[r2SCAN+rVV10] tetragonal RuIrO5 (P42/mnm): density = 7.99 g cm⁻³, ΔE vs. competing phases = 64 meV per atom, cohesive energy Ec = 4.99 eV atom⁻¹, Fermi-level density of states = 0.45 per eV per atom
[DFT (r2SCAN)] monoclinic copper zirconate (CuZrO3) (P21/c): density = 5.90 g cm⁻³, ΔE vs. competing phases = 111 meV per atom, cohesive energy Ec = 6.06 eV atom⁻¹
[DFT (r2SCAN)] rhombohedral FeCoGe2 (R-3m): density = 7.04 g cm⁻³, ΔE vs. competing phases = 25 meV per atom, cohesive energy Ec = 4.38 eV atom⁻¹, Fermi-level density of states = 0.18 per eV per atom
[DFT (r2SCAN)] cubic Ti4Cu9Zn3 (Pm-3m): density = 7.69 g cm⁻³, ΔE vs. competing phases = 11 meV per atom, cohesive energy Ec = 3.80 eV atom⁻¹, Fermi-level density of states = 0.54 per eV per atom
[DFT (r2SCAN)] trigonal Ga2TaO5 (P-3m1): density = 7.20 g cm⁻³, ΔE vs. competing phases = 342 meV per atom, cohesive energy Ec = 5.60 eV atom⁻¹, Fermi-level density of states = 0.25 per eV per atom
[DFT (r2SCAN)] cubic ScFe (Pm-3m): density = 4.92 g cm⁻³, cohesive energy Ec = 4.23 eV atom⁻¹, Fermi-level density of states = 1.454 per eV per atom
[r2SCAN+rVV10] CrZn3P4 (P21/c): density = 4.66 g cm⁻³, ΔE vs. competing phases = 146 meV per atom, cohesive energy Ec = 3.08 eV atom⁻¹, Fermi-level density of states = 0.20 per eV per atom
[DFT (r2SCAN)] tetragonal PtInSi (P4/nmm): density = 10.05 g cm⁻³, cohesive energy Ec = 4.78 eV atom⁻¹, Fermi-level density of states = 0.298 per eV per atom
[DFT (r2SCAN)] triclinic rubidium niobate (RbNbO3) (P-1): density = 4.30 g cm⁻³, ΔE vs. competing phases = -59 meV per atom, cohesive energy Ec = 5.87 eV atom⁻¹
[r2SCAN+rVV10] triclinic Ga2TaTe5 (P-1): density = 6.52 g cm⁻³, ΔE vs. competing phases = 53 meV per atom, cohesive energy Ec = 3.71 eV atom⁻¹, Fermi-level density of states = 0.12 per eV per atom
[r2SCAN+rVV10] orthorhombic LaYHfSe5 (Pmc21): density = 6.76 g cm⁻³, ΔE vs. competing phases = 51 meV per atom, cohesive energy Ec = 5.56 eV atom⁻¹
[r2SCAN+U] orthorhombic La2TiO5: density = 5.43 g cm⁻³; vs measured: density 5500 kg/m³
[LAK] orthorhombic Rb3Na2SiP3 (Pnma): density = 2.63 g cm⁻³
[DFT (r2SCAN)] Pd2CuHg (P4/mmm): density = 12.93 g cm⁻³, ΔE vs. competing phases = -2 meV per atom, cohesive energy Ec = 3.32 eV atom⁻¹, Fermi-level density of states = 0.23 per eV per atom
[r2SCAN+rVV10] trigonal BiGeNbSe6 (P-31m): density = 5.53 g cm⁻³, ΔE vs. competing phases = 187 meV per atom, cohesive energy Ec = 3.67 eV atom⁻¹, Fermi-level density of states = 0.40 per eV per atom
[r2SCAN+rVV10] cubic nickel ditelluride (NiTe2) (Fd-3m): density = 7.18 g cm⁻³, ΔE vs. competing phases = 25 meV per atom, cohesive energy Ec = 3.53 eV atom⁻¹, Fermi-level density of states = 0.49 per eV per atom; vs measured: NiTe2 (melonite, P-3m1): density 7.575 g/cm³ (X-ray density)